Calculated properties

compound  symmetry  functional  result
tetragonal GdPuO4  I41/amd, #141  r2SCAN+U  m(Gd) 6.87 μ_B; m(Pu) 3.00 μ_B; m(O) -0.08 μ_B
Ti6Co5Rh  Immm  r²SCAN  m(Rh) 0.24 μ_B
Mn3CoRh12  P4/mmm  r²SCAN  m(Co) 2.23 μ_B
cubic MnNiPdGa  F-43m, #216  r²SCAN  m(Mn) 3.90 μ_B; m(Ni) 0.47 μ_B; m(Pd) 0.19 μ_B; m(Ga) -0.03 μ_B
orthorhombic HfCrMn  Imma, #74  r²SCAN  m(Hf) 0.08 μ_B; m(Cr) 2.55 μ_B; m(Mn) -2.87 μ_B
BaGdF5  C2/c  r²SCAN  m(Gd) 6.87 μ_B
monoclinic Ba8Ag2Al  Cm, #8  r²SCAN  m(Al) -0.13 μ_B
tetragonal HfTiZnAl  P4mm, #99  r²SCAN  m(Hf) 0.06 μ_B; m(Ti) 0.77 μ_B
trigonal Rb3Cu2HgF9  P-3m1, #164  r²SCAN  m(Cu) 0.76 μ_B
cubic LaNi4Zn  F-43m, #216  r²SCAN  m(La) -0.05 μ_B; m(Ni) 0.26 μ_B
tetragonal RaZnAm2S5  I4/mcm, #140  r²SCAN  m(Am) 5.89 μ_B
La4RuSn  C2/c  r²SCAN  m(Ru) 0.06 μ_B
cubic CrRhAl2  Fm-3m, #225  r²SCAN  m(Cr) 3.09 μ_B; m(Rh) 0.03 μ_B; m(Al) -0.04 μ_B
monoclinic PuSnCl5  P21/m, #11  r2SCAN+rVV10  m(Pu) 4.69 μ_B
orthorhombic Mg3Co2O7  Cmc21, #36  r2SCAN+U  m(Co) 1.01 μ_B
tetragonal Ti3Au2Ga  P4/mmm, #123  r²SCAN  m(Ga) -0.05 μ_B
triclinic C8H10CuN4O6  P-1, #2  r2SCAN+rVV10  m(Cu) 0.69 μ_B
CH3CeO7S  P43  r2SCAN+U  m(Ce) 0.95 μ_B
CoNi2Pt  Cm  r²SCAN  m(Co) 2.07 μ_B; m(Pt) 0.34 μ_B
rhombohedral RbTl2V3F12  R-3m, #166  r2SCAN+U  m(V) 1.51 μ_B
orthorhombic Fe5ZnAl6  Cmmm, #65  r²SCAN  m(Zn) 0.04 μ_B
trigonal TlPbPuBr6  P-31c, #163  r2SCAN+U  m(Pu) 4.81 μ_B
orthorhombic LiY2Ti2O5S2  Immm, #71  r²SCAN  m(Ti) 0.27 μ_B
cubic Li4Ag3CaF12  Im-3, #204  r²SCAN  m(Ag) 0.57 μ_B; m(F) 0.10 μ_B